1. ZnAuLaAs₂ in P3m1, (112̄0) face, 8.6 Å slab: vdW-DF2 E_vac − E_CBM 3.30 eV
2. Au5In2 in C2/c, (001) surface, 3.8 Å film: AM05 (remark: doubtful: it includes the strain energy of another functional's geometry) E_surf 1.06 J m⁻²
3. SnRu₂Mn in Fm3̄m, (110) face, 8.7 Å slab: r2SCAN+rVV10 (remark: not the ground state) D(E) averaged from about 0.2 eV below to about 0.2 eV above E_F 0.837 states/eV per atom, near-E_F spin polarization 51.42 %, largest local spin magnetic moment μ_spin 3.978 Bohr magnetons
4. Ru₇Ti₂Ta₃ in P3̄m1: MS0 (remark: doubtful: it includes the strain energy of another functional's geometry) E_mix (ref. Ti₅Ru₇ and Ta₅Ru₇, both P3̄m1) 11.38 meV/atom
5. orthorhombic ZnCu₂SiS₄, gallium substitutional on zinc, 1 in every 4 substituted: r²SCAN substitutional energy 1.64 eV
6. InRuO₄, film with its surfaces parallel to the (001) planes, ≈8-Å-thick layer with the outermost O substituted by Se, indices in the ordered crystal's lattice basis: HSE work function Φ 5.70 eV
7. Ca2AlGeAs in P21/m, (010) surface, 12.7 Å film: HSEsol E_vac − E_CBM 2.97 eV
8. Y3Cu2Al in P4/mmm, neutral Y vacancy (14-fold site), 24-atom cell, from the pure elements: HSE (remark: doubtful: it includes the strain energy of another functional's geometry) energy of formation 1.86 eV
9. V5Se2S2 in C2/m, (001) surface, 19.3 Å film: r²SCAN nearest-neighbor distance averaged over all atoms 2.383 Å, film thickness t from the outermost nuclear positions 17.68 Å, minimum interatomic distance 2.315 Å
10. AlCoRhRu in P3m1, (112̄0) face, 6.8 Å slab: PET-OMat-S (machine-learned potential) E_surf 2.12 J m⁻²
11. ZnIr₃Y₂ in R3̄m, neutral vacancy on the yttrium sublattice, cell size N_atoms = 24: HSE D(E) averaged from about 0.4 eV below to about 0.4 eV above E_F 0.532 states/eV per atom
12. Zn₃Cu₂Ni in P4/mmm, (110) face, 3.7 Å slab: DFT-LDA (remark: doubtful) D(E) averaged from about 0.2 eV below to about 0.2 eV above E_F 0.433 states/eV per atom
13. V2Rh3 in Immm, (001) surface, 13.7 Å film: HSE theoretical E_g 0.00 eV
14. Rh₅Ge₇ in I4mm, neutral germanium on the rhodium site (5-fold site), supercell size: 36 atoms, chemical potential limit: Ge-rich: optB88-vdW (remark: doubtful: it includes the strain energy of another functional's geometry) energy of formation 2.66 eV
15. AlPSe₃ in R3, free-standing 2D crystal, thickness of 2 layers: r2SCAN+D3(BJ) (remark: doubtful) E_vac − E_CBM 3.76 eV
16. Ga₆Ti₁₀C in P3̄1m: GGA-PBEsol formation energy from the elements -0.57 eV per atom
17. GeCu2O4 in Fddd, Li substituting for Ge, 1 in 4: HSE (remark: not the ground state; doubtful: the cell isn't fully relaxed) D(E) averaged from about 0.4 eV below to about 0.4 eV above E_F 0.092 states/eV per atom, near-E_F spin polarization -88.45 %, total magnetic moment per cell 11 Bohr magnetons, largest local spin magnetic moment μ_spin 0.868 Bohr magnetons
18. AlCoTi in Cmcm, neutral vacancy on the titanium sublattice, cell size N_atoms = 36: HSE12s D(E) averaged from about 0.4 eV below to about 0.4 eV above E_F 0.384 states/eV per atom
19. BiCoRbCl₆ in P312, (112̄0) face, 6.7 Å slab: r2SCAN+rVV10 (remark: doubtful: it includes the strain energy of another functional's geometry) E_surf 0.13 J m⁻²
20. CdPtLu₄ in F4̄3m, neutral vacancy on the cadmium sublattice, 24-atom supercell, referenced to the pure elements: SOGGA (remark: doubtful: it includes the strain energy of another functional's geometry) energy of formation 2.17 eV
21. MgGeAs2 in I-42d: r²SCAN lattice parameter along the a axis 5.961 Å, lattice parameter c 11.09 Å
22. Al₂AgCo in I4̄m2, (100) face, 5.5 Å slab: r2SCAN+rVV10 theoretical E_g 0.00 eV
23. Bi₅S₈ in F4̄3m: r²SCAN lattice parameter along the a axis 11.64 Å
24. GaPd₁₄Cr in P4/mmm, neutral boron interstitial, cell size N_atoms = 32: HSE (remark: doubtful) total magnetic moment per cell 3.317 Bohr magnetons